r2SCAN run on Fe6GaGe (P4/mmm, no. 123) finished: formation energy = -0.10 eV per atom